LaTiPt2Ga in I-4m2 by HISS -> bulk modulus B0 135 GPa
Ca5Mg in P4/mmm by PET-OMat-S (machine-learned potential) -> bulk modulus B0 18 GPa
BiBr6MgRb in P312 by GGA-PBEsol -> bulk modulus B0 13 GPa
TaTi2Mo9 in Immm by EAM (force field) -> bulk modulus B0 220 GPa
Au3Mg2Ni in R-3m by PET-OMat-S (machine-learned potential) -> bulk modulus B0 107 GPa
Ru3Si2Zn in P4/mmm by PET-MAD-S 1.6 (machine-learned potential) -> bulk modulus B0 212 GPa
CdZn3S2Se2 in Amm2 by DFT-LDA -> bulk modulus B0 73 GPa
FScSe in P6_3/mmc by DFT-LDA -> bulk modulus B0 119 GPa
O2RbY in P6_3/mmc by PET-OMat-S (machine-learned potential) -> bulk modulus B0 77 GPa
Br6GeLi2Sn in R3 by MACE-MPA-0+D3(BJ) (machine-learned potential) -> bulk modulus B0 20 GPa
Heusler Ru2SnTi by r2SCAN meta-GGA -> bulk modulus B0 227 GPa
VCu2 in Immm by GGA-PBEsol -> bulk modulus B0 187 GPa
B3CW6 in Amm2 by GGA-PBEsol -> bulk modulus B0 345 GPa
Al5Ni in P4/mmm by GGA-PBEsol -> bulk modulus B0 100 GPa
InSeI (indium selenoiodide) in C2/m by DFT-LDA (remark: doubtful: it relaxed to a cell whose proportions differ from the given one's by over 8%) -> bulk modulus B0 21 GPa
HfZr3CN3 in Pmm2 by PET-OMat-S (machine-learned potential) -> bulk modulus B0 234 GPa
ordered Ta0.6Nb0.4 in R-3m by HSE06 hybrid DFT -> bulk modulus B0 193 GPa
Hg3STe2 in Cmc2_1 by Stillinger-Weber (force field) -> bulk modulus B0 48 GPa
AlN (aluminum nitride) in R3m by PET-OMAD-S (machine-learned potential) -> bulk modulus B0 195 GPa; vs experiment: AlN (wurtzite, P63mc): bulk modulus 220 GPa
Rb2Te5 in C2/m by GGA-PBEsol -> bulk modulus B0 19 GPa
Br5IInRb2Sc in P1 by GGA-PBEsol -> bulk modulus B0 16 GPa
HfO8Sn3 in C2/m by PET-OMAD-S (machine-learned potential) -> bulk modulus B0 191 GPa
BaHPZn in P3m1 by GGA-PBEsol -> bulk modulus B0 58 GPa
AuPS2 in Pm by vdW-DF2 -> bulk modulus B0 24 GPa